DFT results

crystal & space group & system & functional & remark & CBM effective mass [m0] & experimental value \\
\hline
Y2CaSe4 & Fd-3m & - & revPBE & - & 0.52 & - \\
HfGeSi₂O₈ & Pmmm & at 20 gigapascals & r2SCAN & - & 0.59 & - \\
Hf₂ZrO₆ & I4/mmm & at 4 gigapascals & PBEsol & - & 0.87 & - \\
AgCuBr₂ & R3m & uniaxial [0001] strain of +0.75% & GFN1-xTB (tight binding) & - & 0.52 & - \\
titanium orthosilicate & Cmmm & - & RPBE+U & - & 0.93 & - \\
tetragonal perovskite barium metatitanate & - & uniaxial [001] strain of +1.6% & r2SCAN & doubtful & 0.72 & unstrained BaTiO3 (P4mm): electron mass = 6.5 m_e \\
CsRbPtI₆ & F-43m & (111) in-plane biaxial strain of -2.4% & AM05 & doubtful: the gap is so narrow that the bands may be inverted & 0.34 & - \\
Ba₄Y₂ScInSe₁₀ & Cm & - & PBEsol & - & 0.42 & - \\
ordered W₀.₂₅Mo₀.₇₅Se₂ & Pmm2 & (010) in-plane biaxial strain of +0.75% & rev-vdW-DF2 & doubtful & 0.92 & - \\
ordered Hg₀.₂₅Zn₀.₇₅S & P3m1 & +1.5% (0001) biaxial strain, out-of-plane dimension fixed & mBJ & - & 0.27 & - \\
GeSiN2O & Cm & - & LDA & - & 0.41 & - \\
AsI3 & R-3 & - & PBEsol+D3(BJ) & - & 0.68 & - \\
Ba₂Bi₂O₅ & P2₁/c & (001) in-plane biaxial strain of +2.4% & BLYP & - & 0.55 & - \\
sodium lanthanum titanate & I-42m & at 2 gigapascals & optB88-vdW & doubtful & 0.70 & - \\
ScInGa₂O₆ & R3 & - & r2SCAN & - & 0.32 & - \\
monoclinic Li₂MnO₃ & - & uniaxial [010] strain of +1.6% & WC & doubtful & 3.47 & - \\